Calculated properties

compound; space group; functional; enthalpy of formation [eV per atom]
monoclinic cesium tin sulfide Cs₂SnS₃; C2/c, no. 15; DFT-r2SCAN; -1.11
Ge2Ir3O10; Cmmm; DFT-r2SCAN; -1.25
triclinic manganese niobium nitride MnNb₃₅N₁₈; P1, no. 1; DFT-r2SCAN; -1.02
rhombohedral calcium gold carbide Ca₂AuC₈; R3̄m, no. 166; DFT-r2SCAN; -0.16
Rb2Zn2O3; P21/m; DFT-HSE06; -1.34
Ho2SiO4Te; Pbcm; DFT-r2SCAN; -3.18
rhombohedral Y-Ni compound Y₆Ni₂₃; R3m, no. 160; DFT-r2SCAN; -0.29
hexagonal magnesium titanium oxide MgTiO₂; P6̄m2, no. 187; DFT-r2SCAN; -2.71
orthorhombic Ag₂TeO₂F₄; Pbcn, no. 60; DFT-r2SCAN; -1.36
orthorhombic CaBa₂B₂N₄; Cmmm, no. 65; r²SCAN+rVV10; -1.32
hexagonal hafnium tantalum nitride Hf₃Ta₃N₈; P6̄, no. 174; DFT-r2SCAN; -1.38
monoclinic PbBa₆Ge₁₄Si₉O₅₄; Pm, no. 6; DFT-r2SCAN; -2.42
monoclinic Al₅Ga₃Ge₆SiAs₉; Cm, no. 8; DFT-r2SCAN; -0.31
V3Te; Pm-3n; DFT-r2SCAN; -0.19
rhombohedral cesium zirconium bismuth nitride CsZr₂₁Bi₁₄N₁₄; R3̄, no. 148; DFT-r2SCAN; -1.19
trigonal Bi₂SbTe₃; P3̄m1, no. 164; r²SCAN+rVV10; -0.22